DFT-LDA gives Hg$_2$BeSTe$_2$ (space group I$\bar{4}$m2) an E$_f$ of -0.23 eV per atom.